Within vdW-DF, Sr$_{2}$MgIn$_{7}$ [P$\bar{4}$m2] is found to have a density of states within about 0.4 eV of the Fermi energy of 0.314 states/eV per atom.
Within PBEsol+SOC, the (100) surface of CeTeCl [P4/nmm] (4.4 Å film) is found to have a specific surface energy of 0.34 J/m^2.
In substituting for Al in CaAuAl2 [Cmcm] (1 in 16) was studied in PBEsol, where its density of states within about 0.4 eV of the Fermi energy equals 0.324 states/eV per atom.
Within PBEsol, the (110) surface of Nb5Cr4Fe [P4/mmm] (6.5 Å film) is found to have a theoretical band gap of 0.00 eV.
Within PBEsol+DMFT, MoNiP [P$\bar{6}$2m] is found to have a theoretical band gap of 0.00 eV. In experiments on it, the band gap is 0 eV (Fe2P type, a metal, no gap).
Within HSE06, the (101) CuAl$_{5}$ surface [P4/mmm] (t$_{film}$ = 13.6 Å) is found to have an E$_{vac}$ − E$_{F}$ of 4.01 eV.
Within r²SCAN, the (0001) YLuO$_{3}$ surface [R$\bar{3}$] (t$_{film}$ = 14.9 Å) is found to have a specific surface energy of 1.59 J/m^2.
Within HSE12s, the (100) surface of BaZn3Ga [I4mm] (9.0 Å film) (remark: doubtful: it includes the strain energy of another functional's geometry) is found to have a specific surface energy of 0.71 J/m^2.